rutile germanium(IV) oxide, Pd_Ge, lowest-energy configuration for each charge state
functional: HSE06
remark: the supercell may bias an open shell's anisotropy; not checked against measurements
shift of the defect formation energy on -1.5% hydrostatic volume change, q = -1, Fermi level pinned at the valence band maximum: 214 meV
shift of the defect formation energy on +1.5% hydrostatic volume change, q = -1, Fermi level pinned at the valence band maximum: -205 meV
ΔE_form (-2% biaxial strain, (001) plane, q = -1, E_F at VBM): 439 meV
ΔE_form (+2% biaxial strain, (001) plane, q = -1, E_F at VBM): -342 meV
formation energy change ΔE_form at the VBM for defect charge -1 (uniaxial stress ∥ [100], -1% strain): 58 meV
formation energy change ΔE_form at the VBM for defect charge -1 (uniaxial stress ∥ [100], +1% strain): -51 meV

β-phase Ga2O3(010) surface after hydroxylation, with areal densities of 5.8 nm⁻² for terminal OH and 5.8 nm⁻² for bridging OH, reaction O-H* + GaMe2Cl → O-GaMeCl* + CH4 (first ligand exchange), 1.37 nm² surface cell
functional: transition-state theory on r2SCAN+rVV10
remark: this method missed its lab check on barriers; a lower path may exist
log10(rate/s⁻¹) per free site from the gas at 1 Torr, 400 °C: 2.0
common logarithm of the rate constant in s⁻¹ for the adsorbed reactant to cross the barrier at 100 °C: -3.2
common logarithm of the rate constant in s⁻¹ for the adsorbed reactant to cross the barrier at 200 °C: 0.1
common logarithm of the rate constant in s⁻¹ for the adsorbed reactant to cross the barrier at 300 °C: 2.3
common logarithm of the rate constant in s⁻¹ for the adsorbed reactant to cross the barrier at 400 °C: 3.8

Si(100)-2×1 surface saturated with H–Si–Si–NH2 dimers, all oriented the same way within a row, intact adsorbed Zr(NMe2)4, surface concentration Γ = 0.85 nm⁻²
functional: r2SCAN on r2SCAN+rVV10 geometries
change in vacuum level on adsorption (after minus before): 0.23 eV

non-crystalline In-Zn oxide of metal composition In:Zn = 2:1, O atom (bonded to 3 In and 1 Zn; 2.82 Å from the defect) at interstitial H (charge -1; as H on metal; nearest metals In at 1.8 Å, In at 1.9 Å, In at 3.0 Å, In at 3.4 Å and Zn at 3.7 Å)
functional: r²SCAN
remark: not checked against measurements; a learned potential made the glass; usually not the lowest form at this charge; includes a lasting rearrangement of the glass; without the cell's charged background, about 0.2 eV higher per unit of positive charge; with the core hole its sign may differ
ΔE_B(O 1s, initial state) with respect to the pristine-film O average: 0.68 eV
O 1s BE shift (initial state only, same atom, defective minus pristine): 0.19 eV

the gas-phase addition Ta((CH3)3CN)(N(CH3)2)3 + Si2H6 → Ta(SiH3NC(CH3)3)(N(CH3)2)3(SiH3)
functional: transition-state theory with Eckart tunneling on PW6B95-D3(BJ)//ωB97X-D3(BJ)
remark: not checked against measurements; a lower saddle may exist; may be far slower at low pressure
log10 of the high-pressure-limit rate constant (cm³ molecule⁻¹ s⁻¹) at 100 °C: -30.6
log10 of the high-pressure-limit rate constant (cm³ molecule⁻¹ s⁻¹) at 200 °C: -27.5
log10 of the high-pressure-limit rate constant (cm³ molecule⁻¹ s⁻¹) at 300 °C: -25.4
log10 of the high-pressure-limit rate constant (cm³ molecule⁻¹ s⁻¹) at 400 °C: -23.9

silicon carbodiimide nitride (Aea2), Pd_C
functional: r²SCAN
remark: the spin is unsure
number of unpaired electrons (q = +1): 3
number of unpaired electrons (q = -1): 1
number of unpaired electrons (q = -2): 2
number of unpaired electrons (q = -3): 1

Hf segregant at the Σ3 (111)[1-10] STGB in bcc Mo, Mo substitutional site, 2.9 Å off the boundary plane, 1 solute/0.69 nm²
functional: r²SCAN
remark: this method missed its lab check
segregation energy ΔE_seg from a bulk Mo substitutional site (negative if bound): 0.13 eV

single H adatom on uncoated InAs(110)
functional: GGA-PBEsol
remark: not checked against measurements
E_ad, free-atom reference (negative for exothermic adsorption): -1.808 eV

Ru(0001)-(2×2) with 0.25 ML of O in hcp sites, C atom (bonded to 2 H, N and C; one of 2 alike) of intact adsorbed SiH3(NEt2), surface concentration Γ = 0.99 nm⁻²
functional: PBEsol ΔSCF on r2SCAN+rVV10 geometries
remark: not checked against measurements; at best metastable, as a reacted form is lower; the hole is probably overscreened in this small cell
core-level C 1s binding-energy shift (relative to C bonded to 2 H, N and C in gaseous SiH3(NEt2), after adding the adsorbate-free surface's work function): -0.51 eV

clean amorphous Al2O3, Cl atom (bonded to Al) of intact adsorbed AlCl3, surface concentration Γ = 0.90 nm⁻²
functional: HSE06 ΔSCF on r2SCAN+rVV10 geometries
remark: not checked against measurements; one small patch, and a learned potential made the glass; partly dissociated, with a bond stretched by over 18%; a bond of the surface opens
chemical shift ΔE_b of the chlorine 2p3/2 binding energy relative to chlorine bonded to aluminum in AlCl3 vapour: -1.50 eV

CH3C(CH)CH2* → CH3C(CH)CH* + H* on Al/Cu-terminated θ-CuAl2(101)
functional: harmonic transition-state theory on rev-vdW-DF2
remark: this method missed its lab check on barriers; the surface itself rearranges
log10 of the forward rate constant in s⁻¹ at 200 °C: 1.2
log10 of the forward rate constant in s⁻¹ at 300 °C: 3.3
log10 of the forward rate constant in s⁻¹ at 400 °C: 4.8
log10 of the reverse rate coefficient in s⁻¹ per surface site at 300 °C, for unit coverages of the reacting species: 4.8

α-quartz silicon(IV) oxide, Li_i-Zr_Si complex, total magnetic moment 1 μB for q = 0 and 0 μB for q = -1
functional: DD-r2SCAN
offset ΔQ of the potential energy curve minima for charge states 0 and -1: 10.92 amu^½ Å
maximum displacement of any atom between the q = 0 and q = -1 geometries: 1.63 Å